tetragonal Ag4AsSe5 [I4]
functional: r2SCAN
abs. cross section per particle volume (small sphere in water, 400–700 nm): 17 μm²/μm³
abs. cross section per particle volume (small sphere in water, 700–1350 nm): 13 μm²/μm³

triclinic C15H8Cl4N2O [P-1]
functional: r2SCAN+rVV10
O-site Vzz: -13.2 ×10²¹ V/m²
EFG asymmetry parameter η at the O site: 0.53
magnitude of e²qQ/h at the O site: 8.20 MHz
highest pure quadrupole resonance frequency of oxygen: 2.34 MHz

monoclinic KO6Rb [C2/m]
functional: r2SCAN shifted to the HSE06 gap
direct-transition absorption onset at α = 10 × 10⁴ cm⁻¹: 1.40 eV
maximum theoretical PV efficiency for a 0.5-micrometer-thick absorber (direct absorption only): 31.7 %

CaMgP2Se6 [R3]
functional: r2SCAN+rVV10
linear pressure coefficient of Eg: -16.2 meV/GPa
theoretical bandgap volume deformation potential αV: 0.34 eV
theoretical V(∂Eg^dir/∂V): 0.29 eV
bulk modulus: 20.9 GPa